tetragonal PdMnCo2 (P4/nmm) / PET-OMat-S (machine-learned potential) (remark: without LO-TO splitting) / highest optical phonon frequency at Γ: 273 cm⁻¹
Hf2Nb2Ge3 (R-3m) / MACE-MPA-0 (machine-learned potential) (remark: without LO-TO splitting) / highest optical phonon frequency at Γ: 237 cm⁻¹
rhombohedral AsCl3 (butter of arsenic) (R-3), at 6 GPa / r²SCAN+D3(BJ) (remark: without LO-TO splitting) / highest optical phonon frequency at Γ: 386 cm⁻¹
SnZn3 (Pm-3m) / r2SCAN (remark: without LO-TO splitting) / highest optical phonon frequency at Γ: 152 cm⁻¹